Computed values

With PBE, we obtain for the (100) surface of TaVN2 (space group Imm2) (4.3 Å film) an average nearest-neighbor distance of 2.027 Å, a separation of the film's two opposite outermost atomic planes of 2.786 Å and a min. internuclear distance of 1.967 Å.
With PBEsol, we obtain for the (110) surface plane of Au₄Mn (space group I4/m) (film 4.5 angstroms in thickness) an average nearest-neighbor distance of 2.686 Å, a separation of the film's two opposite outermost atomic planes of 3.223 Å and a min. internuclear distance of 2.656 Å.
With PBE, we obtain for a slab model of the (110) surface of indium monoarsenide (approx. thickness 11 Å, Sb instead of the outermost As) an average nearest-neighbor distance of 2.682 Å, a thickness between the outermost atoms of 9.778 Å and a nearest-neighbor distance between a substituted site and the rest of the film of 2.791 Å.
With PBEsol, we obtain for the (110) surface plane of Heusler Ru₂AlTi (space group Fm3̄m) (film 8.5 angstroms in thickness) an average nearest-neighbor distance of 2.532 Å, a separation of the film's two opposite outermost atomic planes of 6.452 Å and a min. internuclear distance of 2.512 Å.
Calculations on a two-dimensional (2D) nanosheet of SbAsI₆ (space group R3) (1 ML) with r2SCAN+D3(BJ) yield an average nearest-neighbor distance of 2.897 Å, a thickness between the outermost atoms of 3.436 Å and an a of 7.320 Å.
Calculations on the (112̄0) surface plane of MoZrN₂ (space group P6̄m2) (film 4.5 angstroms in thickness) with PBEsol yield an average nearest-neighbor distance of 2.039 Å, a separation of the film's two opposite outermost atomic planes of 3.028 Å and a min. internuclear distance of 2.009 Å.
With PBEsol, we obtain for the (100) surface plane of Zn₂HgSeTe₂ (space group Imm2) (film 4.3 angstroms in thickness) an average nearest-neighbor distance of 2.509 Å, a separation of the film's two opposite outermost atomic planes of 2.832 Å and a min. internuclear distance of 2.365 Å.
Calculations on the (100) surface plane of IrLaSi₃ (space group I4mm) (film 8.6 angstroms in thickness) with PBE yield an average nearest-neighbor distance of 2.532 Å, a separation of the film's two opposite outermost atomic planes of 6.499 Å and a min. internuclear distance of 2.318 Å.
With PBEsol, we obtain for a slab model of the (010) surface of MnCoP₂ (~10 Å thick, indexed on the ordered crystal's axes, outermost P replaced by As) an average nearest-neighbor distance of 2.254 Å, a thickness between the outermost atoms of 9.953 Å and a nearest-neighbor distance between a substituted site and the rest of the film of 2.355 Å.
Calculations on the (010) surface plane of ordered Ga₀.₆Al₀.₄P (space group Cm) (film 5.7 angstroms in thickness) with LDA yield an average nearest-neighbor distance of 2.319 Å, a separation of the film's two opposite outermost atomic planes of 4.237 Å and a min. internuclear distance of 2.298 Å.
With PBEsol, we obtain for a slab model of the (110) surface of gallium mononitride (approx. thickness 11 Å, B instead of the outermost Ga) an average nearest-neighbor distance of 1.770 Å, a thickness between the outermost atoms of 8.819 Å and a nearest-neighbor distance between a substituted site and the rest of the film of 1.471 Å.
Calculations on the (110) surface plane of rock salt zirconium(III) nitride (space group Fm3̄m) (film 11.4 angstroms in thickness) with PBE yield an average nearest-neighbor distance of 2.225 Å, a separation of the film's two opposite outermost atomic planes of 9.563 Å and a min. internuclear distance of 2.172 Å.
With PBE+D3(BJ), we obtain for a sheet of α-TeI (space group P-1) (1 layer) an average nearest-neighbor distance of 2.896 Å, a thickness between the outermost atoms of 4.654 Å, an a of 8.063 Å and a length of lattice vector b of 10.02 Å.
With PBEsol, we obtain for the (0001) surface plane of hcp palladium (film 6.8 angstroms in thickness) an average nearest-neighbor distance of 2.719 Å, a separation of the film's two opposite outermost atomic planes of 4.522 Å and a min. internuclear distance of 2.719 Å.
With PBE, we obtain for the (112̄0) surface plane of Al₃P₂As (space group P3m1) (film 7.9 angstroms in thickness) an average nearest-neighbor distance of 2.369 Å, a separation of the film's two opposite outermost atomic planes of 6.625 Å and a min. internuclear distance of 2.337 Å.
With LDA, we obtain for the (112̄0) surface plane of Al₂InBSb₄ (space group R3m) (film 10.5 angstroms in thickness) an average nearest-neighbor distance of 2.497 Å, a separation of the film's two opposite outermost atomic planes of 9.443 Å and a min. internuclear distance of 2.219 Å.